Simulation summary

compound	space group	case	method	remark	result	lab value
trigonal SnGe2	P3m1	Sn-site Mn (site 2 of 2), 1 in every 8 substituted	GGA-PBE	doubtful: it includes the strain energy of another functional's geometry	ΔE_sub 1.38 eV	-
rhombohedral Ti2NiCoO6	R3	-	HSE03	not the ground state	net magnetization 0.50 Bohr magnetons per atom	-
wurtzite CdSe	P63mc	neutral Cd vacancy, 36-atom cell, Cd-rich	GGA-PBEsol	-	defect formation enthalpy ΔHf 3.30 eV	-
gamma-TaNO (110) surface	-	film thickness 3.7 Å	LDA	doubtful: it includes the strain energy of another functional's geometry	surface energy γ 1.13 J/m²	-
orthorhombic NiSi (100) surface	Pmmn	film thickness 7.4 Å	r²SCAN	-	WF 4.95 eV	NiSi (Pnma): work function = 4.82 eV
soda niter (NaNO3)	-	Na-site Hg, 1 in every 8 substituted	PBEsol+D3	doubtful: it includes the strain energy of another functional's geometry	ΔE_sub 4.51 eV	-
CoRh	-	(001)-oriented film, thickness ≈ 8 Å, indexed as {10-11} in the underlying hexagonal cell, Ru substituted for the outermost Co	r²SCAN	-	calculated band gap 0.00 eV	-
HfZrO4	P-4m2	neutral Zr vacancy, 24-atom cell	GGA-PBEsol	-	net magnetic moment of the simulation cell (spin only) 4 μ_B; maximum site-projected spin moment 0.691 μ_B	-
rhombohedral ZnCdMg2O4	R3m	-	GGA-PBE	-	atomic volume 10.7 Å³ per atom	-
orthorhombic GeAsSe	Pnna	-	PBEsol+D3(BJ)	doubtful	hole effective mass mh* harmonically averaged over directions 2.461 m₀	-
rhombohedral SnGe7	R3m	-	GGA-PBEsol	-	electronic density of states near the Fermi level (within about 0.4 eV) 0.074 states/eV per atom	-
trigonal GaInNAs (11-20) surface	P3m1	film thickness 7.4 Å	GGA-PBE	-	E_vac − E_VBM 4.70 eV	-
orthorhombic Ga2TaScAs2 (110) surface	F222	film thickness 4.4 Å	PBE+rVV10L	-	WF 4.14 eV	-
rhombohedral CuCo3WTa	R3m	neutral Co-on-Ta antisite, 24 atoms/cell	LDA	-	mean outward NN displacement Δr around the defect -0.049 Å; max. displacement of host atoms 0.280 Å	-
trigonal VSe2	P-3m1	-	optB88-vdW	-	electronic density of states near the Fermi level (within about 0.2 eV) 0.809 states/eV per atom; average Fermi velocity 2.982 10⁵ m/s; maximum site-projected spin moment 0.001 μ_B	-
orthorhombic Zn2Li2CaBa	Amm2	-	SevenNet-0 (machine-learned potential)	-	ΔEf -0.14 eV atom⁻¹	-